DFT results

Within r2SCAN meta-GGA, the point defect Cu_Ti (site 1 of 2) in hexagonal TiBaO3 (1 in 6) is found to have a length of lattice vector a of 5.726 Å, a unit cell dimension c of 13.98 Å, a ⟨d⟩ from the doped site to its 6 NNs of 2.018 Å and a relative change in volume per atom of -0.125 %.
Within HSE06 hybrid DFT, HfN (P6_3/mmc, hexagonal) is found to have an electronic density of states near the Fermi level (within about 0.2 eV) of 0.224 states/eV per atom.
Within BEEF-vdW, the neutral point defect V_Ni in Zn2NiIr2FeTa2 (P-4m2, tetragonal) (32-atom cell) is found to have an electronic density of states near the Fermi level (within about 0.4 eV) of 0.551 states/eV per atom.
A neutral H interstitial in Cs2BeO2 (C2/m) (30-atom cell, from the pure elements) was studied in DFT (PBEsol) (remark: doubtful), where its formation energy equals 1.28 eV.
Within SevenNet-l3i5 (machine-learned potential), a (100) slab of IrCr (Pmma, orthorhombic) (6.3 Å film) is found to have an E_surf of 2.82 J/m².
Within PBE0, the point defect S_Te (site 4 of 5) in Cd2Pb5Se2Te5 (Cm, monoclinic) (1 in 15) is found to have a calculated maximum gap around the Fermi energy of 1.483 eV and a calculated ε(lowest unoccupied) − ε(highest occupied) of 1.483 eV.
An atomically thin sheet of Ga2Mg2S2Se3 (P-3m1, trigonal) (1 layer) was studied in TM, where its hole effective mass (harmonic mean over directions) equals 0.394 m0.
A slab cut parallel to the (001) plane of Ni2Co (about 10 Å thick, with Ru for the outermost Ni) was studied in DFT (PBEsol), where its mean nearest-neighbor separation equals 2.435 Å, its thickness excluding van der Waals radii equals 8.958 Å and its separation between a replacement atom and the closest atom in the rest of the thin film equals 2.462 Å.
Zr2TiNbN4 (P-6m2) was studied in HSE06 hybrid DFT, where its calculated electronic band gap equals 0.00 eV.
Within HSE06+D3, an atomically thin sheet of Bi2SSe2 (R3m, rhombohedral) (2 layers) is found to have a calculated electronic band gap of 1.18 eV.
Within PET-MAD-S 1.6 (machine-learned potential), a neutral H interstitial in PbSnS2 (P3m1) (36-atom cell, from the pure elements) (remark: doubtful: it includes the strain energy of another functional's geometry) is found to have a formation energy of 0.79 eV.
The (110) surface of Cu2SnSSe2 (Cmc21) (17.6 Å film) was studied in r2SCAN+D3(BJ)-ATM, where its electron affinity (EA) equals 4.84 eV.
Within HSE06 hybrid DFT, the point defect Pb_Mo in MoW3 (C2/m, monoclinic) (1 in 8) is found to have an electronic density of states near the Fermi level (within about 0.4 eV) of 0.324 states/eV per atom.
A (100) slab of WSi2C3 (Imm2, orthorhombic) (6.1 Å film) was studied in DFT (PBEsol), where its workfunction equals 4.78 eV.
Within HSE06 hybrid DFT, the point defect As_Ge (next to 2 Ge, 4 Mo and 5 Ti) in Mo2Ti4Ge5 (C2/c, monoclinic) (1 in 20) is found to have a substitution energy E_sub of -0.02 eV.
The neutral point defect V_Si (site 12 of 13) in Sn3Si13 (Cm, monoclinic) (48-atom cell, Si-rich) was studied in DFT (PBEsol) (remark: doubtful: a label or description may not fit the structure that was computed), where its formation energy equals 0.94 eV.